Compound & Space group & Theory & Result \\
\hline
InPd$_4$Ba$_2$As$_3$ & P$\bar{4}$m2 & r2SCAN & imaginary part of the interband dielectric function at 0.5 eV 76; imaginary part of the interband dielectric function at 0.75 eV 40; imaginary part of the interband dielectric function at 1 eV 19; imaginary part of the interband dielectric function at 1.25 eV 18; imaginary part of the interband dielectric function at 1.5 eV 18; imaginary part of the interband dielectric function at 2 eV 9.5 \\
ZrHfSb & I4/mmm & r2SCAN & imaginary part of the interband dielectric function at 0.5 eV 47; imaginary part of the interband dielectric function at 0.75 eV 32; imaginary part of the interband dielectric function at 1 eV 28; imaginary part of the interband dielectric function at 1.25 eV 26; imaginary part of the interband dielectric function at 1.5 eV 24; imaginary part of the interband dielectric function at 2 eV 16 \\
Ti$_4$HfSe$_{10}$ & P$\bar{3}$m1 & r2SCAN+rVV10 & imaginary part of the interband dielectric function at 0.5 eV 7.7; imaginary part of the interband dielectric function at 0.75 eV 9.6; imaginary part of the interband dielectric function at 1 eV 10; imaginary part of the interband dielectric function at 1.25 eV 12; imaginary part of the interband dielectric function at 1.5 eV 18; imaginary part of the interband dielectric function at 2 eV 14 \\
CoErSi$_2$ & Cmcm & r2SCAN & imaginary part of the interband dielectric function at 0.5 eV 43; imaginary part of the interband dielectric function at 0.75 eV 33; imaginary part of the interband dielectric function at 1 eV 21; imaginary part of the interband dielectric function at 1.25 eV 16; imaginary part of the interband dielectric function at 1.5 eV 15; imaginary part of the interband dielectric function at 2 eV 10 \\
V4W3Mo4 & C2/m & r2SCAN & imaginary part of the interband dielectric function at 0.5 eV 93; imaginary part of the interband dielectric function at 0.75 eV 51; imaginary part of the interband dielectric function at 1 eV 41; imaginary part of the interband dielectric function at 1.25 eV 39; imaginary part of the interband dielectric function at 1.5 eV 32; imaginary part of the interband dielectric function at 2 eV 25 \\
AlPdNiLa & R3m & r2SCAN & imaginary part of the interband dielectric function at 3 eV 9.1; imaginary part of the interband dielectric function at 5 eV 5.8 \\
Al$_2$Au$_2$Ag & P$\bar{1}$ & r2SCAN & imaginary part of the interband dielectric function at 3 eV 14; imaginary part of the interband dielectric function at 5 eV 4.2 \\
ZnCuRhTi & F$\bar{4}$3m & r2SCAN & imaginary part of the interband dielectric function at 0.5 eV 83; imaginary part of the interband dielectric function at 0.75 eV 37; imaginary part of the interband dielectric function at 1 eV 18; imaginary part of the interband dielectric function at 1.25 eV 12; imaginary part of the interband dielectric function at 1.5 eV 26; imaginary part of the interband dielectric function at 2 eV 23 \\
Al$_4$AuRuY$_2$ & Amm2 & r2SCAN & imaginary part of the interband dielectric function at 0.5 eV 58; imaginary part of the interband dielectric function at 0.75 eV 40; imaginary part of the interband dielectric function at 1 eV 25; imaginary part of the interband dielectric function at 1.25 eV 20; imaginary part of the interband dielectric function at 1.5 eV 21; imaginary part of the interband dielectric function at 2 eV 19 \\
GaCu$_3$Te$_4$ & R3m & r2SCAN+rVV10 & imaginary part of the interband dielectric function at 3 eV 4.6; imaginary part of the interband dielectric function at 5 eV 12 \\
Pd$_4$SbAs & Cmc2$_1$ & r2SCAN & imaginary part of the interband dielectric function at 3 eV 10; imaginary part of the interband dielectric function at 5 eV 6.9 \\
AlGa$_2$Pd$_4$Y & R$\bar{3}$m & r2SCAN & imaginary part of the interband dielectric function at 0.5 eV 78; imaginary part of the interband dielectric function at 0.75 eV 43; imaginary part of the interband dielectric function at 1 eV 28; imaginary part of the interband dielectric function at 1.25 eV 20; imaginary part of the interband dielectric function at 1.5 eV 14; imaginary part of the interband dielectric function at 2 eV 6.8 \\
Co4Ni4Rh & I4/mmm & r2SCAN & imaginary part of the interband dielectric function at 0.5 eV 104; imaginary part of the interband dielectric function at 0.75 eV 52; imaginary part of the interband dielectric function at 1 eV 39; imaginary part of the interband dielectric function at 1.25 eV 33; imaginary part of the interband dielectric function at 1.5 eV 29; imaginary part of the interband dielectric function at 2 eV 24 \\
Ag6ZnAl & P4/mmm & r2SCAN & imaginary part of the interband dielectric function at 3 eV 5.0; imaginary part of the interband dielectric function at 5 eV 3.7 \\
SnInCa & P6$_3$/mmc & r2SCAN & imaginary part of the interband dielectric function at 0.5 eV 1.9; imaginary part of the interband dielectric function at 0.75 eV 6.4; imaginary part of the interband dielectric function at 1 eV 10; imaginary part of the interband dielectric function at 1.25 eV 15; imaginary part of the interband dielectric function at 1.5 eV 25; imaginary part of the interband dielectric function at 2 eV 29 \\
Ni$_9$VMg$_2$ & P4/mmm & r2SCAN & imaginary part of the interband dielectric function at 3 eV 12; imaginary part of the interband dielectric function at 5 eV 6.1 \\
Al$_2$Au$_4$Mg & P6$_3$/mmc & r2SCAN & imaginary part of the interband dielectric function at 0.5 eV 47; imaginary part of the interband dielectric function at 0.75 eV 33; imaginary part of the interband dielectric function at 1 eV 43; imaginary part of the interband dielectric function at 1.25 eV 54; imaginary part of the interband dielectric function at 1.5 eV 44; imaginary part of the interband dielectric function at 2 eV 29 \\
Ni$_{12}$Er$_2$P$_7$ & P$\bar{6}$ & r2SCAN & imaginary part of the interband dielectric function at 0.5 eV 92; imaginary part of the interband dielectric function at 0.75 eV 47; imaginary part of the interband dielectric function at 1 eV 41; imaginary part of the interband dielectric function at 1.25 eV 29; imaginary part of the interband dielectric function at 1.5 eV 20; imaginary part of the interband dielectric function at 2 eV 14 \\
Al$_3$GaZn$_4$Y$_2$ & P$\bar{4}$m2 & r2SCAN & imaginary part of the interband dielectric function at 0.5 eV 31; imaginary part of the interband dielectric function at 0.75 eV 20; imaginary part of the interband dielectric function at 1 eV 25; imaginary part of the interband dielectric function at 1.25 eV 26; imaginary part of the interband dielectric function at 1.5 eV 29; imaginary part of the interband dielectric function at 2 eV 27 \\
Zn5Ga4Al2 & C2/m & r2SCAN & imaginary part of the interband dielectric function at 0.5 eV 158; imaginary part of the interband dielectric function at 0.75 eV 136; imaginary part of the interband dielectric function at 1 eV 98; imaginary part of the interband dielectric function at 1.25 eV 79; imaginary part of the interband dielectric function at 1.5 eV 56; imaginary part of the interband dielectric function at 2 eV 30 \\
RuCaPF & P4/nmm & r2SCAN & imaginary part of the interband dielectric function at 3 eV 8.8; imaginary part of the interband dielectric function at 5 eV 4.5 \\
PdBaO$_2$ & P4/mmm & r2SCAN & imaginary part of the interband dielectric function at 3 eV 3.1; imaginary part of the interband dielectric function at 5 eV 3.9 \\
HfCoRu2C & P4/mmm & r2SCAN & imaginary part of the interband dielectric function at 0.5 eV 21; imaginary part of the interband dielectric function at 0.75 eV 17; imaginary part of the interband dielectric function at 1 eV 14; imaginary part of the interband dielectric function at 1.25 eV 18; imaginary part of the interband dielectric function at 1.5 eV 22; imaginary part of the interband dielectric function at 2 eV 19 \\
MgY$_3$La$_4$Te$_8$ & R$\bar{3}$m & r2SCAN+rVV10 & imaginary part of the interband dielectric function at 0.5 eV 28; imaginary part of the interband dielectric function at 0.75 eV 11; imaginary part of the interband dielectric function at 1 eV 5.3; imaginary part of the interband dielectric function at 1.25 eV 3.4; imaginary part of the interband dielectric function at 1.5 eV 3.5; imaginary part of the interband dielectric function at 2 eV 3.8 \\
MoCr4Al & F-43m & r2SCAN & imaginary part of the interband dielectric function at 3 eV 27; imaginary part of the interband dielectric function at 5 eV 13 \\
Sn$_6$CuCa$_2$ & Amm2 & r2SCAN & imaginary part of the interband dielectric function at 0.5 eV 64; imaginary part of the interband dielectric function at 0.75 eV 39; imaginary part of the interband dielectric function at 1 eV 40; imaginary part of the interband dielectric function at 1.25 eV 33; imaginary part of the interband dielectric function at 1.5 eV 25; imaginary part of the interband dielectric function at 2 eV 22 \\
MnNb$_3$Ta$_4$ & P4/mmm & r2SCAN & imaginary part of the interband dielectric function at 0.5 eV 86; imaginary part of the interband dielectric function at 0.75 eV 33; imaginary part of the interband dielectric function at 1 eV 22; imaginary part of the interband dielectric function at 1.25 eV 23; imaginary part of the interband dielectric function at 1.5 eV 23; imaginary part of the interband dielectric function at 2 eV 20 \\
Ca2PdPt3Si4 & P-4m2 & r2SCAN & imaginary part of the interband dielectric function at 3 eV 6.6; imaginary part of the interband dielectric function at 5 eV 6.2 \\
Ga$_8$Ir$_3$Tb$_3$ & Immm & r2SCAN & imaginary part of the interband dielectric function at 0.5 eV 52; imaginary part of the interband dielectric function at 0.75 eV 33; imaginary part of the interband dielectric function at 1 eV 34; imaginary part of the interband dielectric function at 1.25 eV 25; imaginary part of the interband dielectric function at 1.5 eV 20; imaginary part of the interband dielectric function at 2 eV 20 \\
Ga$_3$PdMg$_2$ & P6$_3$/mmc & r2SCAN & imaginary part of the interband dielectric function at 3 eV 13; imaginary part of the interband dielectric function at 5 eV 6.2 \\
GaAu$_2$Ca$_6$ & Fmmm & r2SCAN & imaginary part of the interband dielectric function at 3 eV 2.9; imaginary part of the interband dielectric function at 5 eV 3.9 \\
NdRh2P2 & P4/nmm & r2SCAN & imaginary part of the interband dielectric function at 3 eV 14; imaginary part of the interband dielectric function at 5 eV 8.5 \\